With PBEsol + Boltzmann transport with electron-phonon scattering, we obtain for AlB2 (P6/mmm) (remark: the same calculation in r2SCAN missed its lab check on Hall coefficients for a constant mean free path) an ordinary Hall coefficient R0 at 295 K in a weak field parallel to a (negative for electron-like carriers) of -1.68 ×10⁻¹⁰ m³/C, an ordinary Hall resistivity per unit field ρH/B at 295 K for weak B along c (negative for electron-like conduction) of 0.058 ×10⁻¹⁰ m³/C, a 295 K ordinary Hall coeff. (low field, avg. over directions, − for electrons, + for holes) of -1.10 ×10⁻¹⁰ m³/C and a phonon-limited μH at 295 K (from directional averages) of 31 cm²/Vs.
Calculations on the dissociation of adsorbed CpH into adsorbed Cp and H on the Si-terminated NbSi2(10-12) surface with RPBE//rev-vdW-DF2 (remark: the surface itself rearranges) yield a forward barrier Ea,fwd, referenced to the adsorbed reactant of 0.87 eV and an ETS − E(gas-phase reactant) of 0.62 eV.
Calculations on W_{Zn} in IGZO (ZnInGaO4) (R3m) (ordered approximant, 1e20 defects/cc, each with charge +4, excl. free-carrier scattering, directional avg.) with r²SCAN + T-matrix and Boltzmann transport (remark: this method missed its lab check on dopants that give free carriers; the defect's scattering is probably a little low; the real, disordered material conducts heat much less well) yield a phonon thermal conductivity kph at 300 K for a Casimir length of 20 nm of 3.97 W/m-K, a phonon thermal conductivity kph at 300 K for a Casimir length of 100 nm of 5.95 W/m-K and a phonon thermal conductivity kph at 300 K for a Casimir length of 1000 nm of 9.69 W/m-K.
With B2GP-PLYP-D3(BJ)//ωB97X-D3(BJ), we obtain for the dissociative (e,2e) reaction of gas-phase ReOCl2 leading to neutral ReCl2 and the O⁺ ion (remark: not checked against measurements) a 0 K thermochemical limit for the reaction of 20.47 eV.
Calculations on Cu(acac)2 adsorbed on Al-terminated θ-CuAl2(001) precovered with 5.5 CH3 per nm² (1.83 nm² cell, acac: acetylacetonate) with rev-vdW-DF2 (remark: a bond is so stretched that an adsorbate may be little more than its pieces; the layer rearranges into a higher form than its reference, and a lower one may exist) yield a d(Cu–O) in the adsorbate of 1.96 Å.
Calculations on the (211) facet of elemental rhodium (Rh) (Fm-3m) with RPBE//rev-vdW-DF2 (remark: not checked against measurements) yield a work function φ of 4.7 eV. As measured, Rh (Fm-3m) has a work function of 5.03 eV (photoelectric).
With optB88-vdW//r²SCAN+rVV10, we obtain for the reaction RuO4 → RuO3* + O* at a full inhibitor layer of butanal (bound by butanal → C4H7O* + ½ H2; 3.8 per nm²) on clean ruthenium (0001) surface (slab cell with a surface area of 1.57 nm²) (remark: not checked against measurements; the inhibitors move aside, over an unknown barrier; the top may be a constrained point on the way into the layer) an apparent activation energy relative to the separated reactants of -0.47 eV and a transition-state energy difference between the inhibited and uninhibited surfaces (inhibited − uninhibited, each at its best site) of 4.09 eV.
With LAK on r²SCAN geometries, we obtain for a Zn atom (bonded to 4 O; 2.35 Å from the defect) at interstitial H (charge +1; as a hydroxyl; nearest metals Zn at 2.4 Å, Ga at 2.4 Å, In at 2.4 Å, Ga at 2.8 Å and In at 2.8 Å) in non-crystalline In–Ga–Zn oxide with [In]:[Ga]:[Zn] = 1:2:1 (remark: such values missed their lab check; a learned potential made the glass) a ⁶⁷Zn C_Q of -24.7 MHz.